{"formula": "hcp Co", "sg": "P63/mmc", "case": "+2% biaxial strain in the (0001) plane", "xc": "MEAM (force field)", "strain energy Es [meV per atom]": 9.612, "mean biaxial stress (tension positive) [GPa]": 6.692}